{"compound": "Mg2BeO3", "space_group": "Cmc21", "method": "r²SCAN", "ρ [g/cm³]": 3.00, "ΔE vs. competing phases [meV per atom]": 109, "cohesive energy of the solid [eV/atom]": 5.49}
{"compound": "SrGaS3", "space_group": "P-1", "method": "r²SCAN", "ρ [g/cm³]": 3.56, "ΔE vs. competing phases [meV per atom]": 87, "cohesive energy of the solid [eV/atom]": 4.07}
{"compound": "MgMo₄O₈", "space_group": "No. 5", "method": "r2SCAN+U", "calculated min. direct gap [eV]": 1.53}
{"compound": "KSiNH4F14", "space_group": "P1", "method": "r²SCAN", "net spin moment [μB per atom]": 0.00}